| Crystal | Space group | Case | Theory | Work function φ [eV] |
|---|---|---|---|---|
| Y3Ag | Pnma | (011) surface | r2SCAN | 3.2 |
| WMn2B4 | Immm | (015) surface | r2SCAN | 4.5 |
| (210) MnTaP surface | No. 62 | - | r2SCAN | 4.3 |
| (21$\bar{3}$0) Ga$_3$OsY$_2$ surface | No. 194 | - | r2SCAN | 3.5 |
| (21$\bar{3}$0) C14 Mn$_2$Nb surface | - | - | r2SCAN | 4.0 |
| (100) Ni$_5$Hf surface | No. 216 | - | r2SCAN | 4.7 |
| cementite (iron carbide) | No. 62 | (011) facet | r2SCAN | 4.0 |
| (10$\bar{1}$0) FeSc$_6$As$_2$ surface | No. 189 | - | r2SCAN | 3.2 |
| (101) AlFe$_2$B$_2$ MAB phase surface | - | - | r2SCAN | 4.8 |
| Sr3Fe2O7 | Cmcm | (010) surface | r2SCAN | 2.9 |
| (010) Sc$_2$SiSe surface | No. 63 | - | r2SCAN+rVV10 | 3.5 |
| (131) GaMnB surface | No. 63 | - | r2SCAN | 4.6 |
| (100) RhSc$_3$C$_4$ surface | No. 12 | - | r2SCAN | 3.4 |
| (101) IrFe$_8$ surface | No. 139 | - | r2SCAN | 4.1 |
| (100) NiTaB$_2$ surface | No. 62 | no spin | r2SCAN | 4.3 |
| (113) Pt$_9$Mn$_2$Ta surface | No. 123 | - | r2SCAN | 5.2 |